BaCa4Cd in P4/mmm (+3% biaxial strain in the (001) plane) was studied in HSEsol, where its density of states within about 0.2 eV of the Fermi energy equals 0.872 states/eV per atom.

YGe$_3$ in Cmcm was studied in WC, where its density of states within about 0.2 eV of the Fermi energy equals 0.311 states/eV per atom.

Within GGA-PBEsol, CuGeP$_2$ in I$\bar{4}$2d is found to have a density of states within about 0.2 eV of the Fermi energy of 0.484 states/eV per atom, a Voigt–Reuss–Hill shear modulus of 19.61 GPa, a Hill Young's modulus E$_H$ of 54.98 GPa, a stiffness matrix element C11 of 103.9 GPa, a stiffness matrix element C12 of 96.48 GPa and a stiffness matrix element C13 of 79.44 GPa.

Mg$_2$IrPtCu$_4$ in I4/mmm was studied in PBEsol+SOC, where its density of states within about 0.2 eV of the Fermi energy equals 0.339 states/eV per atom.

Within r²SCAN, zeta′-Au$_5$Sn (under uniaxial strain of +0.75% in the [0001] direction) is found to have a density of states within about 0.2 eV of the Fermi energy of 0.262 states/eV per atom.

Within MS-PBEl, Ca$_4$Zn in I4/mmm is found to have a density of states within about 0.2 eV of the Fermi energy of 0.897 states/eV per atom.

TaAu$_3$Al$_2$ in P4/mmm was studied in optPBE-vdW, where its density of states within about 0.2 eV of the Fermi energy equals 0.346 states/eV per atom.

Nb2WCN2 in Amm2 (+1.5% shear strain between [010] and [001]) was studied in GGA-PBEsol, where its density of states within about 0.2 eV of the Fermi energy equals 0.183 states/eV per atom, its energy relative to the unstrained structure equals 1.445 meV per atom and its shear stress component equals 2.960 GPa.

Within PBEsol+SOC, V$_3$S$_2$Se$_4$ in P$\bar{3}$m1 is found to have a density of states within about 0.2 eV of the Fermi energy of 0.546 states/eV per atom, a maximum local spin moment of 0.802 μ_B and a largest orbital moment magnitude on any atom of 0.007 μ_B.

Within r²SCAN, Hf$_2$InC in R$\bar{3}$m is found to have a density of states within about 0.2 eV of the Fermi energy of 0.214 states/eV per atom and a mean Fermi velocity ⟨v$_F$⟩ of 6.913 10⁵ m/s.

Within r²SCAN, HfSnSe$_3$Te in P3m1 is found to have a density of states within about 0.2 eV of the Fermi energy of 0.097 states/eV per atom.

La2CoNiSe6 in R-3 was studied in optB88-vdW+SOC, where its density of states within about 0.2 eV of the Fermi energy equals 0.627 states/eV per atom.

TiTa$_2$Nb$_3$ in P4/mmm was studied in r2SCAN+SOC, where its density of states within about 0.2 eV of the Fermi energy equals 1.622 states/eV per atom.

Ag$_3$CuAl$_2$ in Pm was studied in HSE06, where its density of states within about 0.2 eV of the Fermi energy equals 0.191 states/eV per atom.

Within r²SCAN, ScTaB$_2$ in Amm2 is found to have a density of states within about 0.2 eV of the Fermi energy of 0.374 states/eV per atom, a mean Fermi velocity ⟨v$_F$⟩ of 4.920 10⁵ m/s, a polarization-averaged intraband plasma energy of 4.618 eV and a mean ρ$_0$ × λ over crystal directions of 12.47 10⁻¹⁶ Ω m².

Within GGA-PBEsol, WTi$_3$Si$_4$ in Pmm2 is found to have a density of states within about 0.2 eV of the Fermi energy of 0.496 states/eV per atom, a Voigt–Reuss–Hill shear modulus of 63.92 GPa, a Hill Young's modulus E$_H$ of 169.7 GPa, a Voigt-Reuss-Hill Poisson ratio ν$_{VRH}$ of 0.328, a longitudinal sound velocity v$_l$ (polycrystalline) of 6.290 km s⁻¹ and a polycrystalline transverse sound velocity of 3.185 km s⁻¹.

Within r2SCAN+rVV10, Sc$_2$Zr$_3$N$_4$ in P$\bar{3}$m1 (remark: doubtful: the k-mesh, or the interpolation on it, may be too coarse) is found to have a density of states within about 0.2 eV of the Fermi energy of 0.347 states/eV per atom.

Within WC, B2 NiAl in Pm-3m (+2.25% shear strain between [001] and [110]) is found to have a density of states within about 0.2 eV of the Fermi energy of 0.414 states/eV per atom and a mean Fermi velocity ⟨v$_F$⟩ of 7.008 10⁵ m/s.

Within SG4, CaNiC2 in Amm2 is found to have a density of states within about 0.2 eV of the Fermi energy of 0.178 states/eV per atom and a mean Fermi velocity ⟨v$_F$⟩ of 2.061 10⁵ m/s.

HfZr$_4$ in Immm (+2% biaxial (010) strain at constant perpendicular cell length) was studied in WC, where its density of states within about 0.2 eV of the Fermi energy equals 0.969 states/eV per atom.

Within r²SCAN, Ti$_4$WIn$_3$ in P4/mmm is found to have a density of states within about 0.2 eV of the Fermi energy of 0.744 states/eV per atom.

Within HSE06, Hf$_4$CoAl in I422 is found to have a density of states within about 0.2 eV of the Fermi energy of 0.632 states/eV per atom.

W$_2$CuNi in Pmm2 was studied in GGA-PBEsol, where its density of states within about 0.2 eV of the Fermi energy equals 0.732 states/eV per atom and its mean Fermi velocity ⟨v$_F$⟩ equals 3.420 10⁵ m/s.

Within GGA-PBEsol, Nb$_3$RuCN$_2$ in Imm2 is found to have a density of states within about 0.2 eV of the Fermi energy of 0.519 states/eV per atom.